Calculated properties

Q: What does r²SCAN give for CuMg(SeO3)2 (C2/m) (at 300 K)?
A: The median group velocity of heat-carrying phonons along the direction of highest thermal conductivity is 2.6 km/s and the median phonon scattering time for heat-carrying modes in the direction of best heat conduction is 11 ps.